Computed values

cesium magnesium bromide (Cs2MgBr4) (No. 139) / PET-MAD-S 1.6 (machine-learned potential) (remark: without LO-TO splitting) / ω_max(Γ): 220 cm⁻¹
magnesium scandium nitride (MgSc5N6) (No. 12) / DFT (PBEsol) (remark: without LO-TO splitting) / ω_max(Γ): 621 cm⁻¹
cesium zinc arsenide (Cs4ZnAs2) (No. 166) / DFT (PBEsol) (remark: without LO-TO splitting) / ω_max(Γ): 321 cm⁻¹
intermetallic La3Ir2PtSn3 (No. 189) / PET-OMAD-S (machine-learned potential) (remark: without LO-TO splitting) / ω_max(Γ): 169 cm⁻¹
intermetallic TiIn2 (No. 65) / DFT (PBEsol) (remark: without LO-TO splitting) / ω_max(Γ): 223 cm⁻¹
calcium bismuth oxide (CaBi2O4) (No. 166) / rev-vdW-DF2 (remark: without LO-TO splitting) / ω_max(Γ): 655 cm⁻¹
TlCdAsBr6 (P312) / SevenNet-l3i5 (machine-learned potential) (remark: without LO-TO splitting) / ω_max(Γ): 170 cm⁻¹
intermetallic Ti4VGa3 (No. 140) / PET-OMat-S (machine-learned potential) (remark: without LO-TO splitting) / ω_max(Γ): 312 cm⁻¹
cobalt nickel silicide (Co3Ni2Si5) (No. 123) / PET-OMat-S (machine-learned potential) (remark: without LO-TO splitting) / ω_max(Γ): 361 cm⁻¹
Cu2CdSiSe3Te (No. 8) / PET-OMat-S (machine-learned potential) (remark: without LO-TO splitting) / ω_max(Γ): 376 cm⁻¹
intermetallic Cu11Al (No. 189) / EAM (force field) (remark: without LO-TO splitting) / ω_max(Γ): 285 cm⁻¹
palladium silver telluride (Pd3AgTe) (No. 11) / PET-OMat-S (machine-learned potential) (remark: without LO-TO splitting) / ω_max(Γ): 170 cm⁻¹